PBEsol run on SrNi₂F₆ (P3̄1m, #162), (112̄0) surface, 10.4 Å slab finished: net magnetization = 0.44 μ_B/atom
vdW-DF-C09 run on Ti₈In (I4/mmm, #139), (001) surface, 5.9 Å slab finished: electron work function = 3.23 eV
BEEF-vdW run on Hf₃Ir₂CuAl₃ (P31m, #157), point defect In(Ir), on 1 of 6 sublattice sites finished: substitution energy = 2.91 eV
PBEsol run on HfNi₂Si₂ (P4/nmm, #129) finished: average DOS within approximately ±0.4 eV of the Fermi level = 0.454 states/eV per atom
mBJ run on β-magnesium molybdate, point defect Au(Mg) (site 2 of 2), on 1 of 4 sublattice sites finished: net magnetic moment of the simulation cell (spin only) = 1 Bohr magnetons, maximum local spin moment = 0.597 Bohr magnetons
HSE12+SOC run on SnPt3S4Se4 (Cm), sheet, 2 layers finished: calculated Eg (direct) = 1.774 eV
PET-MAD-S 1.6 (machine-learned potential) run on NbPd₅Zn (P4/mmm, #123), point defect Pd(Zn)×, 28-site supercell, all Δμ = 0 relative to the elemental phases finished: E_f = 1.61 eV
HSE06 run on ZnIn₂GeN₄ (I4̄2m, #121), (100) surface, 11.9 Å slab finished: calculated electronic band gap = 0.21 eV